First-principles data

Y₂O₃ in the amorphous state, reaction Y-O + HCl → Y-Cl + H-O of one molecule with one Y-O bond, reaction product at a typical 2.22 Å bond, attacked Y 6-fold coordinated by O, leaving O bound to 4 Y at 104°, 106° and 135° to the bond / r²SCAN+rVV10 (remark: a learned potential made the glass; other bonds change too; the molecule falls apart with no barrier; the attacked bond doesn't fully break) / Y···O separation of the attacked centre and the leaving atom 2.38 Å / Y–Cl distance (attacked atom to the molecule's Cl) 3.08 Å / Cl(molecule)–H(transferred) distance 2.08 Å / leaving O–transferred H separation 0.98 Å